First-principles data

At the r²SCAN+rVV10 level, a free-standing (010) film of 6 cation layers cut from non-polar orthorhombic (Pbcn) Hf0.5Zr0.5O2 (indexed on a 4.9 × 5.7 × 5.2 Å cell, Hf and Zr in alternate planes, bare) (remark: not checked against measurements) shows a surface stress along the cell's 4.95 Å edge (positive if tensile) of 1.01 N/m, a surface stress perpendicular to the cell's 4.95 Å edge (positive if tensile) of 3.26 N/m and a magnitude of the shear surface stress along the cell's 4.95 Å edge of 4.79 N/m.